Calculated properties

## missing Si atom close to the Si3N4/Si(111) heterointerface, 4.6 Å past interface 1 into silicon, position bonded to 4 Si, electron chemical potential at the Si VBM, atomic chemical potential from Si
HISS results
remark: one site in one model; a nearby site is lower; a lower state of another sort isn't counted; not checked against measurements
formation energy for a defect charge of +2: 4.24 eV
formation energy for a defect charge of +1: 4.01 eV
formation energy for a defect charge of 0: 4.32 eV
formation energy for a defect charge of -1: 5.28 eV

## monoclinic zirconia, cobalt substitutional on zirconium, charge +1, spin 2, about C1 symmetry, nucleus: O with 1 Co at 2.08 Å and 3 Zr at 2.11 to 2.23 Å, 2.08 Å from the atom with the most spin
HSE06 results
remark: a lower, rearranged state exists; the ground state is unsure
¹⁷O isotropic hyperfine coupling constant: -15.7 MHz
uniaxial hyperfine constant b of the oxygen-17 nucleus (A∥ = a + 2b): -4.47 MHz
e²qQ/h for ¹⁷O: -2.10 MHz
quadrupolar asymmetry parameter η_Q: 0.35
spin-up minus spin-down electron count in the atom's Voronoi cell: 0.101 electrons
l = 0 projected spin population in the atom's PAW sphere: 0.008 electrons

## the reaction NH3* + Cl* → NH2* + HCl* on Rh(211) precovered with 5.6 Cl per nm², 1.07 nm² cell
optB88-vdW//rev-vdW-DF2 results
remark: not checked against measurements
surface reaction energy ΔE, each adsorbate in its own cell: 1.14 eV

## pristine Ir(111) slab, band of the rock of CH3 bonded to Si (the highest in wavenumber of 3 such; 3 modes per cell) at the reacting site after the step SiHMe3 → SiMe3* + H*, A_cell = 1.0 nm²
rev-vdW-DF2 results
remark: not checked against measurements; the product may have lower forms
I_IR per cell (E ⊥ surface): 62 km/mol

## TiSi2 (Cmcm), Re migration by the vacancy mechanism, on Ti's site, paired with a vacancy of Ti, axes a < c < b
RPBE on r2SCAN geometries results
remark: not checked against measurements
solute–vacancy binding energy (positive = attractive): 0.31 eV

## hydroxylated α-cristobalite SiO2(101) with 4.9 single silanols per nm², reaction O-AlEt2* + OH → O-AlEt(OH)* + Et (ligand's substitution by a radical; following O-H* + AlEt3 → O-AlEt2* + C2H6; the grafted Al is bonded to one O and one OH of the surface), lateral cell area of 1.63 nm²
RPBE//r2SCAN+rVV10 results
remark: not checked against measurements; the surface has already gained unpaired spins
activation barrier from the adsorbed state: 0.16 eV

## aluminum nitride, gold at an interstitial site, q = +1, w/o free-carrier scattering, directional avg.
HSE06 (partly with r2SCAN force constants) + T-matrix and Boltzmann transport results
remark: the same calculation in r2SCAN missed its lab check on dopants that give free carriers; the defect's scattering is probably a little low; rough, as an atom is too loosely held to be harmonic
κ_ph (T = 300 K, n_def = 1 × 10¹⁷ cm⁻³): 337 W/(m K)
lattice thermal conductivity (LTC) with 1 × 10^18 defects/cm^3 at T = 300 K: 318 W/(m K)
phonon thermal conductivity at 300 K and a defect density of 1 × 10¹⁹ cm⁻³: 233 W/(m K)
k_ph (300 K, defect conc. 1e20 cm⁻³): 86.1 W/(m K)

## polar Pca2₁ Hf0.5Zr0.5O2 containing Ba on 6.25% of cation sites together with compensating O-site vacancies on 3.12% of O sites, in-plane lattice fixed to the polar phase's (111) plane at 0% biaxial strain, most stable orientation of this phase, one Hf15Zr15Ba2O62 special quasirandom structure
r2SCAN+rVV10 results
remark: not checked against measurements
theoretical energy gap (counting any defect levels): 4.2 eV

## monoclinic ordered Ga0.125Al0.875N (Cm), carbon substitutional on aluminum, ordered alloy, Wyckoff position 4b, coordinated by 4 N at an average distance of 1.89 Å
DD-RSH-CAM results
shortest C–N separation, defect charge -3: 1.28 Å
magnitude of the C displacement from its lattice site for defect charge -3: 1.81 Å

## 4H-silicon carbide, ruthenium substitutional on silicon, 4H, Si(h) site, q = +1, S = 1/2, n_def = 1×10²⁰ cm⁻³, no phonon-carrier scattering
HSE06 (partly with r2SCAN force constants) + T-matrix and Boltzmann transport results
remark: the same calculation in r2SCAN missed its lab check on dopants that give free carriers; leaves out scattering by the defect's spin or reorientation; rough, as its electronic state depends on the k-points; the force constants are rough
average defect scattering rate of 2 THz phonons from mass contrast alone: 0.59 ns⁻¹
average defect scattering rate of 3 THz phonons from mass contrast alone: 4.2 ns⁻¹
average defect scattering rate of 4 THz phonons from mass contrast alone: 24 ns⁻¹
average defect scattering rate of 6 THz phonons from mass contrast alone: 350 ns⁻¹
average defect scattering rate of 8 THz phonons from mass contrast alone: 89 ns⁻¹
average defect scattering rate of 12 THz phonons from mass contrast alone: 63 ns⁻¹

## glassy In2O3, In atom (bonded to 5 O; 2.66 Å from the defect) at interstitial H (charge +1; as a hydroxyl; nearest metals In at 2.5 Å, In at 2.6 Å, In at 2.7 Å, In at 2.8 Å and In at 2.9 Å)
r2SCAN results
remark: not checked against measurements; a learned potential made the glass; without the cell's charged background, about 0.2 eV higher per unit of positive charge; with the core hole its sign may differ
initial-state In 1s binding energy relative to the average for indium in the defect-free film: 0.38 eV
In 1s binding energy shift without final-state effects, relative to the same atom in the absence of the defect: 0.20 eV

## clean GaN (10-10), reaction PH3(g) → PH2* + H* (dissociative adsorption; PH2 goes to the Ga atom and H to the N atom) at two bonded surface atoms (bare Ga and bare N), lateral cell area of 1.32 nm²
RPBE//r2SCAN+rVV10 results
remark: r2SCAN+rVV10 missed its lab check on barriers
activation barrier from the adsorbed state: 0.77 eV
relative energy of the transition state (zero = separated reactants): 0.36 eV
activation energy for the back reaction: 2.11 eV

## cubic ordered In0.25Al0.75As (P-43m), oxygen at an interstitial site, alloy with ordered site occupancies
HSE06 results
remark: a lower state may be missing; this method missed its lab check
most positive thermodynamically stable charge state: 0.00 e
q_min (lowest stable charge state): -2 e

## hexagonal vanadium nitride (P-6m2), vacancy-mediated gallium diffusion, V-site substitutional–vacancy pair, vacancy also on the V site
PBEsol on r2SCAN geometries results
remark: the same calculation in r2SCAN missed its lab check; a structure wasn't relaxed in its final electronic state
activation energy of diffusion at a fixed vacancy concentration: 2.21 eV

## initially bare Mo(211), after adsorbing 2.1 Br per nm², removal of one surface atom as Mo(g), 0.97 nm² cell
r2SCAN+rVV10 results
remark: not checked against measurements; an upper bound; its electronic state is in doubt; r2SCAN+rVV10's magnetism here may be an artefact
lowest-energy removal cost among the sites examined, any ligands taken off the surface: 7.15 eV

## cubic strontium titanate (Pm-3m), lithium substitutional on titanium
DD-RSH-CAM results
trap level E_t − E_v (0/+): 1.33 eV
trap depth E_c − E_t (0/+): 2.94 eV

## slab model of the monoclinic Hf0.5Zr0.5O2 (001) surface (P21/c, free-standing, 6 cation layers), planes alternating Hf and Zr, 2×1 in-plane supercell, unpassivated, 1 Mg substituting Hf plus 1 O vacancy per 53 Å² surface cell, dopants in the second cation layer from the lower-vacuum-level face of the undoped film
r2SCAN on r2SCAN+rVV10 geometries results
remark: not checked against measurements
E_sol, Mg from rock-salt MgO, monoclinic HfO2 given off: 0.889 eV per Mg
change with doping in E_vac(high) − E_vac(low), with high and low denoting the faces as ranked before doping: -0.49 eV

## gas-phase ion-pair formation e⁻ + PdCpH → PdH⁺ + Cp⁻ + e⁻
PBE0-D3(BJ)//ωB97X-D3(BJ) results
remark: not checked against measurements
thermochemical threshold at 0 K: 8.95 eV

## the aqueous cleavage of the Si-O bond of Si(OH)F2-OH by H2F3⁻, 3 further explicit waters, etchant at 1 mol/L, associative path
ωB97M-V/C-PCM//B3LYP-D4 results
remark: this method missed its lab check
Gibbs free energy of activation ΔG‡ at 25 °C for the greatest climb from the reactants or any previously reached minimum: 33.9 kJ mol⁻¹
log10 of the per-bond transition state theory rate in s⁻¹ at 25 °C in 1 M etchant: 6.9

## the reaction PtF6* + H* → PtF5* + HF* on Pt(111)
rev-vdW-DF2 results
remark: this method missed its lab check; the path may rise further; only an estimate, as no saddle converged
ΔE‡ from the separately adsorbed reactants: 0.47 eV

## amine-functionalized monoclinic HfO2(001) bearing 3.8 bridging NH2 and 3.8 bridging OH groups per square nanometer, N atom (in C8H25N4Sn; bonded to 2 C and Sn; one of 2 alike) of reacted Sn(NMe2)4 (turned into C8H25N4Sn (with H from the slab, on Hf and N)), surface coverage 0.95 nm⁻²
PBEsol ΔSCF on r2SCAN+rVV10 geometries results
remark: not checked against measurements; the surface is metastable, as it has a lower form; other products may be lower
shift in N 1s binding energy from that of N bonded to 2 C and Sn in tetrakis(dimethylamido)tin(IV) vapour: -1.35 eV

## (100) surface of LiF, ligand transfer F* + PCl3 → Cl* + PFCl2, which hands Cl to a top Li atom (originally bonded to 5 F), A = 1.18 nm² per surface cell
r2SCAN+rVV10 results
remark: not checked against measurements
adsorption energy E_ads prior to reaction, with negative values for exothermic adsorption: -0.44 eV
overall reaction energy for the lowest-energy surface structure found, separated reactants to separated products: -0.01 eV

## Ta at the Σ17 (410)[001] symmetric-tilt GB of fcc Cu, substituted for Cu, areal solute concentration 1.26 atoms/nm²
r2SCAN results
minimum Ta-Cu distance: 2.65 Å
Bader-analysis charge state of the tantalum solute (negative = electrons gained): 1.27 e
additional expansion perpendicular to the boundary plane vs. the clean boundary: 0.01 Å

## (110) surface of MgF2, ligand transfer F* + SiCl4 → Cl* + SiFCl3, which hands Cl to a top Mg atom (originally bonded to 5 F), A = 1.58 nm² per surface cell
HSE06-D3(BJ)//r2SCAN+rVV10 results
remark: r2SCAN+rVV10 missed its lab check on barriers; a more strongly bound state lies off this path
max_(i<j) (E_j − E_i) along the reaction path, including desorption: 0.71 eV